r2SCAN meta-GGA gives carborundum (#186) (6H polytype, [2-1-10] uniaxial tension, all other stress components zero) a d(Si–C) of the most stretched bond at tensile strain ε = 12.5% of 2.008 Å, a d(Si–C) of the most stretched bond at tensile strain ε = 15% of 2.036 Å, a d(Si–C) of the most stretched bond at tensile strain ε = 17.5% of 2.065 Å, a d(Si–C) of the most stretched bond at tensile strain ε = 20% of 2.095 Å, a d(Si–C) of the most stretched bond at tensile strain ε = 22.5% of 2.124 Å and a d(Si–C) of the most stretched bond at tensile strain ε = 25% of 2.152 Å.